Simulation summary

Formula; Symmetry; Theory; Result
Ti8Nb2CrSb5; I422; r2SCAN meta-GGA; ΔH_f -0.45 eV/atom
PdAu₂Sn₂Sb₂; C2/m; r2SCAN meta-GGA; "average net Bader charge per Pd atom -0.52 e; average net Bader charge per Au atom -0.73 e; average net Bader charge per Sn atom 0.67 e; average net Bader charge per Sb atom 0.32 e"
Rb2LiIrH6; P-3m1; r2SCAN meta-GGA; "principal component of the electric field gradient at the rubidium site 5.52 ×10²¹ V/m²; η_Q(Rb) 0.00; absolute value of eQV_zz/h at the rubidium nucleus 17.8 MHz; position of the highest-frequency peak in the rubidium NQR spectrum 8.91 MHz; principal component of the electric field gradient at the lithium site -0.32 ×10²¹ V/m²; η_Q(Li) 0.00"
GdMnGe; Pnma; r2SCAN meta-GGA; "optical reflectivity R at 450 nm 45 %; optical reflectivity R at 550 nm 48 %; optical reflectivity R at 633 nm 48 %; optical reflectivity R at 650 nm 47 %"
CaCoRhB₂; I4̄m2; r2SCAN meta-GGA; "principal component of the electric field gradient at the calcium site -3.54 ×10²¹ V/m²; η_Q(Ca) 0.00; absolute value of eQV_zz/h at the calcium nucleus 3.50 MHz; position of the highest-frequency peak in the calcium NQR spectrum 0.749 MHz; principal component of the electric field gradient at the cobalt site 1.58 ×10²¹ V/m²; η_Q(Co) 0.00"
CdGa₄P₄S; R3m; r2SCAN meta-GGA; "second-order elastic constant C11 151 GPa; second-order elastic constant C12 47.2 GPa; second-order elastic constant C13 41.0 GPa; second-order elastic constant C33 172 GPa; second-order elastic constant C44 38.4 GPa; second-order elastic constant C14 -12.4 GPa"
Li₂AuGa; F4̄3m; r2SCAN meta-GGA; N(E_F) including spin-orbit coupling 0.28 per eV per atom
Y3PdTe2; C2/m; r2SCAN+rVV10; "Y 4d contribution to N(E_F) in states per eV per Y atom 0.84; Pd 4d contribution to N(E_F) in states per eV per Pd atom 0.12; Te 5s contribution to N(E_F) in states per eV per Te atom 0.006; Te 5p contribution to N(E_F) in states per eV per Te atom 0.091"